{"formula": "Y2Ni3AuSn4", "sg": "P-4m2, #115", "xc": "r2SCAN meta-GGA", "real part of the dielectric function at 633 nm": 1.5, "imaginary part of the dielectric function at 633 nm": 14}
{"formula": "ScNi4Zn", "sg": "F-43m, #216", "xc": "r2SCAN meta-GGA", "real part of the dielectric function at 633 nm": -15, "imaginary part of the dielectric function at 633 nm": 16}
{"formula": "YZrBi", "sg": "P4/nmm, #129", "xc": "r2SCAN+rVV10", "real part of the dielectric function at 633 nm": 4.6, "imaginary part of the dielectric function at 633 nm": 11}
{"formula": "Ba2Pd3P", "sg": "Pmm2, #25", "xc": "r2SCAN meta-GGA", "real part of the dielectric function at 633 nm": 4.9, "imaginary part of the dielectric function at 633 nm": 11}